Simulation summary

Q: What does r²SCAN+U+rVV10 give for hohmannite (Fe2O(SO4)2·8H2O) [P-1]?
A: The magnetic moment is 0.00 μ_B/atom.

Task: estimate the r2SCAN result for K3CaY3Te7 [P3m1].
Answer: E_form -1.67 eV per atom

Task: estimate the r²SCAN+U+rVV10 result for FePdSbO5 [P21, no. 4].
Answer: E_form -1.40 eV per atom

Task: estimate the r2SCAN result for Co4PdZn5 [P21, no. 4].
Answer: largest atomic magnetic moment 1.77 μ_B, magnetization 0.59 T, Fermi-level spin polarization magnitude 34 % and energetic preference for ferromagnetism over the lowest-lying alternative ordering 38 meV per magnetic atom

Task: estimate the r2SCAN result for the (10-11) surface of Ga2IrO6 [P321].
Answer: surface energy per unit area 0.99 J m-2

Q: What does r2SCAN give for CaY2TiO6 [Cmcm, no. 63]?
A: The E_form is -3.51 eV per atom.

Task: estimate the AFQMC on cohesion (with the RPA's size correction) result for cubic double perovskite Ba2CaMoO6.
Answer: AFQMC cohesive energy 5.79 eV per atom and fraction of the cohesive energy due to electron correlation 45 %

Q: What does r2SCAN give for GaNbO3 [C2/m, no. 12]?
A: The computed minimum direct band gap is 0.38 eV.

Task: estimate the r2SCAN result for Y5B2 [Cmmm] (remark: the magnetic order is undecided).
Answer: magnetic moment 0.08 μ_B/atom

Q: What does diffusion Monte Carlo on cohesion (with LDA's fixed nodes) give for MgAlBO4 [Pnma]?
A: The cohesive energy E_coh from diffusion quantum Monte Carlo is 6.26 eV per atom.

Q: What does r²SCAN+U give for Ni2Al2O5 [C2/m, no. 12]?
A: The computed electronic band gap is 3.56 eV.

Task: estimate the r2SCAN result for CuMgOF2 [P1].
Answer: E_form -2.57 eV per atom

Task: estimate the r²SCAN+U result for Y2W2O7 [Imma, no. 74].
Answer: density 7.96 g/cm3 and E_hull (compound itself excluded from the hull) 56 meV per atom

Q: What does r2SCAN give for LaCr3 [P4/nmm, no. 129] (remark: the magnetic order is undecided)?
A: The magnetic moment is 0.15 μ_B/atom.

Q: What does r2SCAN give for allabogdanite (diiron phosphide) [Pnma, no. 62]?
A: The density is 7.12 g/cm3, the E_hull (compound itself excluded from the hull) is 7 meV per atom, the cohesive energy per atom is 4.56 eV per atom and the DOS at EF is 0.23 per eV per atom.
In experiments on it, the density is 6.86 g/cm³ (allabogdanite).

Q: What does r2SCAN give for Pa2GaC2 [I4/mmm]?
A: The atomic volume is 16.4 Å3/atom.